{"formula": "freestanding nanosheet of polar Pmn2_1-phase HfO₂ with (011) faces and 5 cation layers", "case": "indices for (a, b, c) = (3.4, 5.1, 3.8) Å, substitutional NH on O sites, 2 per 43 Å² on each side", "xc": "r2SCAN+rVV10", "remark": "not checked against measurements; it may have no barrier to the lower form; only metastable", "bulk-normalized polar displacement at the slab center (component along the bulk polarization) [%]": 37, "absolute in-plane polar displacement of the cations with respect to the anions at mid-film [Å]": 0.136, "cation off-centering with respect to the anion sublattice in the middle of the film, toward the positive face [Å]": 0.071}